First-principles data

* hexagonal Y<sub>2</sub>O<sub>3</sub> [P-3m1, #164], Cd<sub>Y</sub> center, 1-in-18 replacement: r2SCAN unit-cell edge length a 3.664 Å, c-axis length 5.850 Å, average nearest-neighbor distance at the 7-coordinate dopant site 2.530 Å, atomic volume change ΔΩ/Ω<sub>0</sub> 0.516 %
* tetragonal KFeFCl<sub>2</sub> [P4/mmm, #123], S<sub>F</sub> center, 1-in-6 replacement: r2SCAN unit-cell edge length a 5.052 Å, c-axis length 4.035 Å, average nearest-neighbor distance at the 2-coordinate dopant site 2.146 Å, atomic volume change ΔΩ/Ω<sub>0</sub> 2.556 %
* orthorhombic NiCN<sub>2</sub> [Cmcm, #63]: PBEsol unit-cell edge length a 3.070 Å, cell length b 5.263 Å, c-axis length 9.193 Å
* tetragonal Zr<sub>4</sub>PdAg [P4/mmm, #123]: r2SCAN unit-cell edge length a 3.303 Å, c-axis length 11.37 Å
* cubic LaScGa<sub>2</sub> [Fm-3m, #225]: r2SCAN unit-cell edge length a 7.147 Å, density 5.883 g cm⁻³, average nearest-neighbour interatomic distance 3.095 Å, shortest interatomic distance 3.095 Å
* Ba4Ge2O [P21/m], Pb substituting for Ge (site 1 of 2), 1 in 8: r2SCAN unit-cell edge length a 8.003 Å, cell length b 7.494 Å, c-axis length 8.571 Å, average distance from the dopant atom to the nearest neighboring atom 2.941 Å, atomic volume change ΔΩ/Ω<sub>0</sub> 2.435 %
* orthorhombic Mg<sub>3</sub>CdO<sub>4</sub> [Pmn2<sub>1</sub>, #31], Ca<sub>Mg</sub> center (site 2 of 2), 1-in-12 replacement: r2SCAN unit-cell edge length a 6.784 Å, cell length b 5.848 Å, c-axis length 5.286 Å, average nearest-neighbor distance at the 4-coordinate dopant site 2.213 Å, atomic volume change ΔΩ/Ω<sub>0</sub> 2.374 %
* monoclinic Hg<sub>3</sub>STe<sub>2</sub> [C2, #5], Sb<sub>Te</sub> center, 1-in-8 replacement: r2SCAN unit-cell edge length a 7.819 Å, cell length b 4.586 Å, c-axis length 10.13 Å, average nearest-neighbor distance at the 2-coordinate dopant site 2.691 Å, atomic volume change ΔΩ/Ω<sub>0</sub> -1.942 %
* orthorhombic LaY<sub>3</sub>In<sub>2</sub> [Pmc2<sub>1</sub>, #26]: PBEsol unit-cell edge length a 5.381 Å, cell length b 9.412 Å, c-axis length 6.661 Å, density 6.255 g cm⁻³, average nearest-neighbour interatomic distance 3.169 Å, shortest interatomic distance 3.055 Å
* trigonal In<sub>2</sub>Al<sub>6</sub>P<sub>5</sub>As<sub>3</sub> [P3m1, #156]: r2SCAN unit-cell edge length a 3.987 Å, c-axis length 26.32 Å
* monoclinic In<sub>6</sub>N<sub>2</sub>P<sub>3</sub>As [Cm, #8]: r2SCAN unit-cell edge length a 6.869 Å, cell length b 11.95 Å, c-axis length 6.889 Å
* tetragonal Rh<sub>2</sub>NiAl [P4/mmm, #123]: PBEsol unit-cell edge length a 4.074 Å, c-axis length 3.027 Å
* CsCl-type TiRu: r2SCAN unit-cell edge length a 3.067 Å [measured: a = 3.067 Å (B2)]
* B8 AlP, Pt<sub>Al</sub> center, 1-in-18 replacement: r2SCAN unit-cell edge length a 3.590 Å, c-axis length 5.710 Å, average nearest-neighbor distance at the 6-coordinate dopant site 2.488 Å, atomic volume change ΔΩ/Ω<sub>0</sub> -0.004 %
* rhombohedral Nb<sub>3</sub>Ti<sub>5</sub>C<sub>8</sub> [R3m, #160]: r2SCAN unit-cell edge length a 3.108 Å, c-axis length 60.71 Å
* tetragonal MgTiTa [P4/nmm, #129]: r2SCAN unit-cell edge length a 3.284 Å, c-axis length 10.69 Å, density 7.293 g cm⁻³, average nearest-neighbour interatomic distance 2.878 Å, shortest interatomic distance 2.789 Å